germanium, substitutional P impurity paired with an interstitial F atom, at the measured lattice, charge 0, C3v symmetry, local vibrational mode: the highest of 2, 2-fold degenerate
functional: r2SCAN
remark: the cell may be too small
harmonic vibrational frequency: 338 cm-1
vibrational wavenumber in the harmonic approximation using a cell with 64 sites and a single k point: 345 cm-1

HfO2(-111) (monoclinic, hydroxylated, terminal OH 2.3/nm², bridging OH 2.3/nm²), band of the bend of OH bonded to Hf (one mode per cell) at the reacting site before the step OH* + EtSH → SEt* + H2O, cell covering 1.3 square nanometres
functional: PBEsol
remark: such values missed their lab check in r2SCAN+rVV10
harmonic frequency: 685 cm-1

β-Si3N4(0001) with 6.0 NH2/nm² and 6.0 NH/nm², band of the symmetric N-H stretch of weakly hydrogen-bonded NH2 bonded to Si (2 modes per cell) at the reacting site after the step N-H* + Si(nPr)Cl3 → N-Si(nPr)Cl2* + HCl, cell covering 1.5 square nanometres
functional: PBEsol
remark: such values missed their lab check in r2SCAN+rVV10; the product may have lower forms
harmonic freq. (intensity-weighted avg.): 3384 cm-1

dimerized Si(100) slab (2×1 reconstruction, one terminal H per dimer atom), band of the Si-H stretch of SiH bonded to three Si (5 modes per cell) at the reacting site before the step Si-H* + MoCl5 → Si-MoCl4* + HCl, cell covering 1.2 square nanometres
functional: PBEsol
harmonic freq. (intensity-weighted avg.): 2097 cm-1

bare AlN(10-10), band of the Mo-O stretch of O bonded to Mo (one mode per cell) at the reacting site after the step MoO2Cl2 → MoO2Cl* + Cl*, cell covering 0.9 square nanometres
functional: PBEsol
remark: the product may have lower forms
harmonic frequency: 1006 cm-1

α-cristobalite SiO2(101) surface with 4.9 NH2/nm², band of the Si-N stretch of NH2 bonded to Hf and Si (mixed with the motion of the slab's own bonds; one mode per cell) at the reacting site after the step N-H* + Hf(NEtMe)4 → N-Hf(NEtMe)3* + HNEtMe, cell covering 1.6 square nanometres
functional: rev-vdW-DF2
remark: such values missed their lab check in r2SCAN+rVV10; one of several forms of this termination; the product may have lower forms; less sure, as it couples to atoms that were held
harmonic frequency: 766 cm-1

hydroxylated alpha-Al2O3 (0001) carrying 15.3 × 10¹⁴ bridging OH/cm², band of the O-H stretch of hydrogen-bonded OH bonded to two Al (the lower in wavenumber of 2 such; one mode per cell) at the reacting site after the step O-H* + Hf(MeCp)2Me(OMe) → O-Hf(MeCp)2(OMe)* + CH4, cell covering 1.4 square nanometres
functional: r2SCAN+rVV10
remark: such values missed their lab check in r2SCAN+rVV10; the product may have lower forms
harmonic frequency: 3490 cm-1
harmonic band position after H → D exchange: 2547 cm-1

gallium(III) nitride, As on the N site paired with an interstitial H atom, charge -1, Cs symmetry, local vibrational mode: the highest of 3, mainly a stretch of Ga-H
functional: PBEsol at r2SCAN's lattice
harmonic vibrational frequency: 1792 cm-1

4H-SiC (P63mc), P on C's site next to interstitial C, 4H polytype, charge -1, C1 symmetry, local vibrational mode: the highest of 2, an asymmetric C-C-Si stretch
functional: RPBE at r2SCAN's lattice
harmonic vibrational frequency: 1328 cm-1